Simulation summary

* B1 Ga1 P2 [P-6m2, No. 187]: r²SCAN+rVV10 theoretical lowest direct band-gap energy E_dir 0.885 eV
* Cu2MgSiO4 [P-3m1]: r²SCAN (remark: doubtful) density of states within about 0.2 eV of the Fermi energy 0.337 states/eV per atom
* Ti3Nb2Cr3N8 [Pm], +3.6% biaxial strain in the (010) plane: GGA-PBEsol unit-cell parameter a 5.404 angstrom, unit-cell parameter b 2.917 angstrom, lattice parameter c 10.03 angstrom, mass density 6.378 g/cm3, ⟨d_NN⟩ 2.076 angstrom, shortest Ti–neighbor distance in the first coordination shell 2.062 angstrom
* Ca2CdH6 [I4/mmm]: GGA-PBEsol theoretical band gap E_g 0.00 eV
* Hg1 Y1 [Pm-3m, No. 221], in the unit cell of YZn: CHGNet 0.3.0 (machine-learned potential) aggregate compressional wave velocity V_P 3.785 km s⁻¹, transverse sound velocity v_t of the polycrystalline aggregate 1.143 km s⁻¹, Θ_D (elastic) 136.2 K
* Ba1 Cl1 F1 [P4/nmm, No. 129], biaxially strained by +0.75% in the (001) plane: r²SCAN theoretical band gap E_g 5.99 eV
* Ni2In-type Rb2S: GGA-PBEsol energy relative to the Fm-3m phase 68.19 meV per atom
* Al1 Ga1 In2 Sb4 [P-4m2, No. 115], biaxially strained by -1.2% in the (001) plane: GGA-PBEsol (remark: doubtful: the gap is so narrow that the bands may be crossed or inverted) theoretical band gap E_g 0.08 eV
* Cd2 O6 Sn1 Ti1 [R3, No. 146], biaxially strained by -1% in the (0001) plane: r²SCAN out-of-plane strain ε_⊥ for the (0001) orientation 1.044 %
* Ge1 S2 Se2 Si1 [C2, No. 5], uniaxial strain ε = -0.5% along [001]: DFT-LDA average electron effective mass 0.47 m_e
* Co4 Ga1 Tb1 [P6/mmm, No. 191]: GGA-PBE E_form -0.26 eV/atom
* MoTi2C2Si [P-6m2]: r²SCAN mass density 5.661 g/cm3, ⟨d_NN⟩ 2.207 angstrom, unit-cell parameter a 3.077 angstrom, lattice parameter c 17.44 angstrom, average nearest-neighbor distance at the 3-coordinate Mo site 2.122 angstrom
* ordered SnS1.25Se0.75 [Cm, No. 8], biaxially strained by -1.6% in the (001) plane: GGA-PBEsol average electron effective mass 0.29 m_e
* α-AgSbS2 [C2/c, No. 15], uniaxial strain ε = +0.75% along [001]: r²SCAN average electron effective mass 0.62 m_e
* Mg5Zn3S4Se4 [Cm]: PET-MAD-S 1.6 (machine-learned potential) volume per atom 23.2 A^3/atom
* Ag5 Cr1 O8 Si2 [C2, No. 5]: r²SCAN magnetic moment 0.19 μ_B/atom